{"compound": "gas-phase dissociative attachment (e + Ru(C2H4) → C2H4 + Ru⁻)", "method": "CCSD(T)//ωB97X-D3(BJ)", "remark": "not checked against measurements; an atom's spin-orbit lowering may be too small", "thermochemical threshold at 0 K [eV]": 0.42}
{"compound": "gas-phase ligand exchange IrCp(CO)2 + Al(CH3)3 → Ir(CH3)(CO)2 + Al(CH3)2Cp", "method": "CCSD(T)//ωB97X-D3(BJ)", "remark": "not checked against measurements", "enthalpy change from reactants to products at 298 K [kJ mol⁻¹]": 184.8}
{"compound": "adsorbed HI on Ru(0001) with preadsorbed I at 5.9 atoms/nm²", "system": "1.02 nm² of surface per periodic cell", "method": "rev-vdW-DF2", "net Bader charge of the adsorbate [e]": 0.06, "change in surface work function after adsorption [eV]": -0.13, "highest harmonic vibrational frequency of the adsorbate [1/cm]": 1615}
{"compound": "isolated neutral Hf–Re atom pair", "system": "lowest-energy state found, with respect to the isolated atoms", "method": "scalar-relativistic ωB97M-V", "remark": "not checked against measurements", "interaction potential at an internuclear distance of 1 Å [eV]": 260.2}
{"compound": "imidazole adsorbed on β-Si3N4(0001) with 6.0 NH2 and 6.0 NH per nm²", "system": "associative (non-dissociative) adsorption at 0.67 nm⁻²", "method": "HSE06-D3//r²SCAN+rVV10", "remark": "not checked against measurements", "adsorption energy (negative if bound) [eV]": -0.64}
{"compound": "N-transfer step from adsorbed NBN to the Mo(110) surface, NBN* → BN* + N*", "method": "RPBE//rev-vdW-DF2", "remark": "not checked against measurements", "reaction energy for separately adsorbed reactants and products [eV]": -0.28}
{"compound": "chlorine-covered germanium (111) surface", "system": "reaction GeH2(g) + Cl* → GeH2Cl* (insertion in a surface bond) at a surface Ge atom, cell cross-section 1.25 nm² parallel to the surface", "method": "HSE06-D3(BJ)//r²SCAN+rVV10 with a ωB97M-V cluster correction", "remark": "not checked against measurements; other bonds change too", "E_ads before reaction (negative = bound) [eV]": -0.65, "overall reaction energy, from the separated reactants to the product [eV]": -2.13}
{"compound": "amorphous 5:1:6 indium-gallium-zinc oxide", "system": "Zn atom (neighbours O at 1.90, 1.91 and 1.95 Å; H at 1.69 Å; nearest metal Zn at 2.96 Å; 1.69 Å from the defect) at an O vacancy holding one H (charge +1; as H on metal; the missing O was bonded to 2 In and 2 Zn; nearest metals Zn at 1.9 Å, In at 2.0 Å, In at 2.2 Å, Zn at 2.4 Å and Zn at 3.0 Å)", "method": "HSE06 on r²SCAN geometries", "remark": "such values missed their lab check; a learned potential made the glass", "QCC C_Q for Zn-67 [MHz]": 17.3, "η (EFG)": 0.66}
{"compound": "Cu/1H-WS2 monolayer with one upper-face S monovacancy (one Cu atom, no substrate)", "method": "r²SCAN+rVV10", "remark": "not checked against measurements", "top-to-bottom penetration barrier (E_b) from the as-landed adsorbed state [eV]": 5.57, "bottom-to-top penetration barrier (E_b) from the as-landed adsorbed state [eV]": 4.33}
{"compound": "amorphous Ga2O3 (a-Ga2O3)", "system": "O atom (bonded to 3 Ga at 1.86 to 2.09 Å), non-defective cell, melt-quench realization 1", "method": "r²SCAN with semicore states", "remark": "such values missed their lab check; a learned potential made the glass; the sign means little, as η is near 1", "¹⁷O quadrupolar coupling constant C_Q [MHz]": -4.83}
{"compound": "bare (111) face of Pt", "system": "one impact of a neutral 6.8 eV Xe atom, incident angle 30° (0° = normal), undeflected path 1.24 Å from one Pt and 1.32 Å from a second, both in the topmost layer, sample at 0 K, frame with the highest force on the projectile", "method": "RPBE on r²SCAN geometries", "remark": "not checked against measurements; one trajectory, not a mean", "P.E. w.r.t. the resting slab and a non-interacting projectile [eV]": 4.04}
{"compound": "amorphous 1:3:6 indium-gallium-zinc oxide", "system": "In atom (bonded to 6 O; to 5 O without the defect; 3.91 Å from the defect) at interstitial H (charge -1; as a hydroxyl; nearest metals Zn at 2.4 Å, Ga at 2.4 Å, Zn at 2.6 Å, Ga at 2.9 Å and Zn at 3.2 Å)", "method": "HSE06 on r²SCAN geometries", "remark": "such values missed their lab check, which had only other elements; a learned potential made the glass; it may ionize in a larger cell; metals trap two of the electrons, and in HSE06 such forms are almost never as stable as charge +1", "indium-115 quadrupolar coupling C_Q [MHz]": -387}
{"compound": "amorphous InGaZnO4 (a-InGaZnO4)", "system": "O atom (bonded to 2 In and 1 Ga; 2.10 Å from the defect) at interstitial H (charge -1; as a hydroxyl; nearest metals Ga at 2.7 Å, In at 2.8 Å, In at 2.8 Å, Zn at 2.9 Å and In at 2.9 Å)", "method": "r2SCAN", "remark": "such values missed their lab check; a learned potential made the glass; it may ionize in a larger cell; metals trap two of the electrons, and in HSE06 such forms are almost never as stable as charge +1", "¹⁷O quadrupolar coupling constant C_Q [MHz]": 4.94, "η (EFG)": 0.88}
{"compound": "perovskite SrTiO3 with 2 Nb for Ti and 1 Sr vacancy in 8 formula units", "system": "lowest arrangement found, stress-free, space group P2", "method": "DD-PBE0 on r²SCAN+rVV10 geometries", "remark": "not checked against measurements", "calculated electronic band gap [eV]": 3.4}
{"compound": "c-BN", "system": "pair made of a vacancy on the B sublattice and H in an interstitial position, energetically preferred configuration in each charge state", "method": "HSE06", "remark": "not checked against measurements", "ΔE^f (q = -2, E_F = E_v, hydrostatic, ΔV/V_0 = -1.5%) [meV]": 107, "ΔE^f (q = -2, E_F = E_v, hydrostatic, ΔV/V_0 = +1.5%) [meV]": -116, "change in defect formation energy at -2% biaxial strain in the (001) plane, most favorable orientation, charge state -2, Fermi level at the VBM [meV]": -25, "change in defect formation energy at +2% biaxial strain in the (001) plane, most favorable orientation, charge state -2, Fermi level at the VBM [meV]": -640, "ΔE_form (-1% strain, uniaxial stress ∥ [110], q = -2, E_F at VBM, most stable orientation) [meV]": -74, "ΔE_form (+1% strain, uniaxial stress ∥ [110], q = -2, E_F at VBM, most stable orientation) [meV]": -178}
{"compound": "clean AlN(11-20)", "system": "reaction In (adatom) + Al (top layer) → In (top layer) + Al (adatom) (incorporation of an adatom), 1.07 nm² cell", "method": "RPBE//r²SCAN+rVV10", "remark": "not checked against measurements", "incorporation energy, with negative values meaning that incorporation is favored [eV]": 2.73}